Computed values

| Crystal | Space group | System | Theory | Result |
|---|---|---|---|---|
| Se2F | #1 | Cl atom occupying a Se lattice site (Cl_{Se}) (site 4 of 4), 12.5% Cl-doped | rVV10 | calculated energy separation between the highest filled and lowest empty states 0.000 eV |
| ordered Sn0.1Ge0.1Si0.8 | #1 | neutral vacant Si site (Va_{Si}) (site 2 of 8), 30-atom supercell | hybrid DFT (HSE06) | calculated energy separation between the highest filled and lowest empty states 0.000 eV |
| TiIrP | #157 | S atom occupying a P lattice site (S_{P}) (9-fold site), site fraction 1/9 | DFT-LDA | calculated energy separation between the highest filled and lowest empty states 0.000 eV |
| cubic Mg2Ge | - | - | DFT-LDA | calculated energy separation between the highest filled and lowest empty states 0.119 eV |
| K2PbO2 | #2 | F atom occupying an O lattice site (F_{O}) (site 1 of 4), site fraction 1/16 | DD-r2SCANH | calculated energy separation between the highest filled and lowest empty states 2.274 eV; total magnetization of the cell 1 μB |
| Sn4GeSi3 | Amm2 | neutral F interstitial, 32-atom cell | mBEEF | calculated energy separation between the highest filled and lowest empty states 0.000 eV |
| Ba2Nb2O7 | P21 | Sc substituting for Ba (12-fold site), 1 in 8 | RS-DDH | calculated energy separation between the highest filled and lowest empty states 0.000 eV |
| In6GaAs2Sb5 | #8 | - | DFT (r2SCAN) | calculated energy separation between the highest filled and lowest empty states 0.000 eV |